Task: estimate the HSE06 on r²SCAN geometries result for an In atom (bonded to 6 O at 2.05 to 2.37 Å) in amorphous InGaZnO4 (defect-free, quenched sample 7) (remark: such values missed their lab check, which had only other elements; a learned potential made the glass).
Answer: C_Q(¹¹⁵In) -222 MHz